DFT results

TaNb2Co8Ni (Pmm2) by GGA-PBE → largest spin moment on one atom 0.648 μB
InGa3Se2S2 (P3m1), +1% biaxial strain in the (0001) plane by PET-OMat-S+D3(BJ) (machine-learned potential) → volume 24.5 Å³/atom
MgHfN2 (I-42d) by MACE-MPA-0 (machine-learned potential) → volume 14.3 Å³/atom
Tl2Al2SSe3 (P3m1) by GGA-PBE → hole mass (harmonic mean over directions) 0.282 m_e
GeSi8C (Imm2) by r²SCAN (remark: doubtful: it includes the strain energy of another functional's geometry) → formation energy 0.18 eV/atom
TiMoN (Imma) by GGA-PBEsol (remark: doubtful: the average over energy may be far from the value at the Fermi level itself, and can even change the other way) → density of states within about 0.4 eV of the Fermi level 0.577 states/eV per atom
NaMgP (P6_3mc), +2.25% biaxial strain in (0001), no Poisson relaxation by PET-MAD-S 1.6 (machine-learned potential) → energy relative to the unstrained cell 9.544 meV/atom, mean in-plane stress, positive in tension 2.599 GPa
TiSiC2 (P63mc) by SevenNet-0 (machine-learned potential) → volume 11.8 Å³/atom
Mg3ZnS4 (C2/m) by PBEsol+D3(BJ) → computed band gap 1.66 eV
RbPF6 (R-3) by GGA-PBEsol → static dielectric constant 5.6
V2PBr (Amm2), at 10 GPa by GGA-PBE → lattice constant b 3.192 Å, density 6.101 g/cm³
K2AuFeH6 (P4/mmm) by GGA-PBEsol → formation energy -0.13 eV/atom
MgCu2TiO4 (C2/m), +3% biaxial strain in (100), no Poisson relaxation by GGA-PBE → mean in-plane stress, positive in tension 6.417 GPa
Mg2Mo2FeO8 (Cmce) by PBE+U → largest spin moment on one atom 3.700 μB
AgCuAl (R3m) by LDA → computed band gap 0.00 eV
InAl4Sb5 (R3m) by PET-OMat-S (machine-learned potential) → volume 31.4 Å³/atom
AuCuSn8 (C222), under biaxial strain of -2.4% in the (100) plane by SevenNet-l3i5 (machine-learned potential) → energy relative to the unstrained cell 4.784 meV/atom, mean in-plane stress, positive in tension -1.270 GPa
Zr4C3Si (P6_3/mmc) by GGA-PBEsol → lowest optical phonon at the zone centre (negative if imaginary) 56.10 cm⁻¹
Cr3Pb (Pm-3n) by PET-OMat-S (machine-learned potential) → volume 14.1 Å³/atom
CoNi2Cu (C2/m), under biaxial strain of -2% in the (001) plane by GGA-PBEsol → density of states within about 0.2 eV of the Fermi level 1.053 states/eV per atom, mean Fermi velocity 2.594 10⁵ m/s, spin polarisation near the Fermi level -67.42 %, largest spin moment on one atom 1.646 μB, energy relative to the unstrained cell 9.651 meV/atom, mean in-plane stress, positive in tension -7.382 GPa
PdNi (P-3m1), under biaxial strain of -2% in the (0001) plane by GGA-PBEsol → volume 12.5 Å³/atom
SiGe (P3m1), at 3 GPa by GFN1-xTB (tight binding) → volume 22.3 Å³/atom
InAl2P2As (P3m1) by GGA-PBEsol → lattice constant a 4.003 Å, lattice constant c 9.866 Å, density 3.707 g/cm³, mean distance to the nearest neighbour 2.429 Å
TaSbV2O10 (P4), under biaxial strain of -0.8% in the (001) plane by RPBE (remark: doubtful) → hole mass (harmonic mean over directions) 2.310 m_e